isolated neutral Ne–Ga atom pair, lowest electronic state found, positive if the Ga end is positive by scalar-relativistic r²SCAN => μ(R = 1.6 Å) -2.74 D, μ(R = 1.8 Å) -2.13 D, μ(R = 2 Å) -1.56 D, μ(R = 2.2 Å) -1.09 D, μ(R = 2.4 Å) -0.73 D, μ(R = 2.6 Å) -0.48 D
gas-phase dissociative electron attachment e⁻ + As(OMe) → As + OCH3⁻ by CCSD(T)//ωB97X-D3(BJ) (remark: not checked against measurements) => thermochemical onset at 0 K 1.11 eV
clean Ru(0001), H2O adsorbed on a full inhibitor layer of acetylacetone (enol) (bound by Hacac → C5H7O2* + ½ H2; 2.5 per nm²), 1.57 nm² cell by r²SCAN+rVV10 => shortest O–Ru distance between the molecule and the surface (O in the molecule, Ru in the surface) 2.22 Å, shortest H–O distance between the molecule and the surface (H in the molecule, O in the surface) 1.61 Å, shortest O–H distance between the molecule and the surface (O in the molecule, H in the surface) 2.15 Å, maximum adsorption-induced O–H bond stretching in the molecule 4 %, net Bader charge on the adsorbed molecule 0.05 e
splitting of adsorbed CN into adsorbed carbon and nitrogen atoms on the (111) surface of rhodium already carrying 6.0 nitrogen atoms per square nanometer, 1.01 nm² cell by harmonic transition-state theory on RPBE//rev-vdW-DF2 (remark: the layer rearranges into a lower form than its reference; the layer has a lower arrangement that the search missed) => log10 of the backward rate constant in site⁻¹ s⁻¹ at 300 °C and unit coverages -0.1
a-In–Ga–Zn–O with cation ratio In:Ga:Zn = 2:1:1, 18 Ga atoms, defect-free, quenched sample 7 by LAK on r²SCAN geometries (remark: such values missed their lab check; a learned potential made the glass) => overall mean magnitude of the ⁷¹Ga NMR quadrupolar coupling C_Q 17.2 MHz, mean absolute ⁷¹Ga quadrupolar coupling constant C_Q over the 15 sites coordinated by 4 O atoms 17.6 MHz, mean absolute ⁷¹Ga quadrupolar coupling constant C_Q over the 3 sites coordinated by 5 O atoms 15.0 MHz
ferroelectric orthorhombic HfO2, fluorine atom occupying an oxygen lattice site, charge 0, spin 1/2, on the O site with 3 Hf at a mean 2.10 Å, about C1 symmetry, nucleus: Hf with 7 O at 2.06 to 2.22 Å, 3.38 Å from the atom with the most spin by HSE06 hybrid DFT (remark: this charge is never the stable one; the electron may be partly the host's own) => spin density integrated over the atom's Voronoi cell 0.020 electrons, PAW-sphere s spin population of the atom 0.001 electrons, integrated p spin density inside the atomic PAW sphere 0.001 electrons, d-orbital spin population in the atom's PAW sphere 0.019 electrons
defect complex of Ti_In and H near the interface of amorphous HfO2 on amorphous In3GaZn2O8, 3.1 Å into the amorphous In3GaZn2O8 from interface 1 by r2SCAN meta-GGA (remark: one site in one model; not checked against measurements) => hydrogen binding energy (positive when bound, relative to the free atom) for EF at the top of the valence band of amorphous In3GaZn2O8 4.00 eV, Eb(H) at EF = midgap of a-In3GaZn2O8 (vs. free H atom, Eb > 0 means bound) 3.41 eV, binding energy of H relative to a free H atom (positive if bound), Fermi level at the CBM of amorphous In3GaZn2O8 2.82 eV
wurtzite AlN co-doped with In (8.33% of cation sites) and La (8.33% of cation sites), stress-free, one quasi-random Al40In4La4N48 cell by DFT (PBEsol) => longitudinal sound velocity v33^D 8.80 km s⁻¹
Si(111) with hydrogen termination, reaction SiH3(g) + H* → SiH4(g) (abstraction by a radical) at a surface Si atom, 1.15 nm² cell by RPBE//r²SCAN+rVV10 (remark: not checked against measurements) => reactant adsorption energy (negative if bound) 0.07 eV, reaction energy after byproduct desorption, relative to the separated reactants -0.53 eV, ΔE (separated reactants → adsorbed products, before desorption) -0.45 eV, volatile by-product desorption energy -0.09 eV
decomposition of chemisorbed or physisorbed CH2N to surface-bound HCN and H on Al/Rh-terminated RhAl(110) by RPBE//rev-vdW-DF2 => transition-state energy relative to the adsorbed reactant 1.09 eV
amorphous In-Ga oxide (In:Ga = 3:1), Ga atom (bonded to 4 O; 3.44 Å from the defect) at interstitial H (charge +1; as a hydroxyl; nearest metals In at 2.4 Å, Ga at 2.6 Å, In at 2.7 Å, In at 2.9 Å and Ga at 3.2 Å) by HSE06 on r²SCAN geometries (remark: such values missed their lab check; a learned potential made the glass) => ⁷¹Ga C_Q 18.4 MHz
Al(EtCp) adsorbed on Al/Ir-terminated IrAl(110) by optB88-vdW//rev-vdW-DF2 (remark: the same calculation in rev-vdW-DF2 missed its lab check on binding energies) => Gibbs adsorption energy within the harmonic approximation at 200 °C and 10 Pa -2.11 eV, Gibbs adsorption energy within the harmonic approximation at 300 °C and 10 Pa -1.82 eV, Gibbs adsorption energy within the harmonic approximation at 400 °C and 10 Pa -1.55 eV
amorphous indium gallium oxide with an atomic In:Ga ratio of 1:1, Ga atom (neighbours O at 1.83, 1.84 and 1.86 Å; nearest metal Ga at 3.09 Å; 1.74 Å from the defect) at an O vacancy (charge +1; the missing O was bonded to 1 In and 2 Ga; nearest metals Ga at 1.7 Å, In at 1.9 Å, Ga at 2.5 Å, Ga at 3.3 Å and In at 3.4 Å) by LAK on r²SCAN geometries (remark: not checked against measurements; a learned potential made the glass; the isotropic part lacks core polarization; this form is never the stable one in HSE06) => a_iso for ⁶⁹Ga 788 MHz, ⁶⁹Ga hyperfine tensor principal component with the smallest absolute value 732 MHz, principal ⁶⁹Ga hyperfine coupling constant of intermediate magnitude 734 MHz, gallium-69 principal hyperfine parameter A of largest magnitude 897 MHz
cubic Sc2O3 in Ia-3, interstitial Cl by r2SCAN meta-GGA => dNN(Cl–O) at q = +3 1.74 Å, dNN(Cl–O) at q = +1 1.70 Å
wurtzite GaN, molybdenum atom occupying a gallium lattice site by r²SCAN with HSE06 band edges (remark: such peaks were too low in GaN) => peak emission energy Eem for electron capture at charge +2 (if radiative) 1.30 eV
alpha-Al2O3, complex of a fluorine atom occupying an oxygen lattice site and an aluminum vacancy defect, in its lowest form at each charge by HSE06 hybrid DFT (remark: the supercell may bias an open shell's anisotropy; its two charges lie on unlike sites or axes; not checked against measurements) => ε(-1/-2) − E_VBM at ΔV/V = -1.5% (hydrostatic) 1.743 eV, ε(-1/-2) − E_VBM at ΔV/V = +1.5% (hydrostatic) 1.706 eV, Fermi level above EV at which the stable charge state changes between -1 and -2, with -2% biaxial strain in the (001) plane 1.630 eV, Fermi level above EV at which the stable charge state changes between -1 and -2, with +2% biaxial strain in the (001) plane 1.630 eV, ε(-1/-2) − E_VBM for the lowest-energy orientation under [100] uniaxial stress at -1% strain 1.701 eV, ε(-1/-2) − E_VBM for the lowest-energy orientation under [100] uniaxial stress at +1% strain 1.704 eV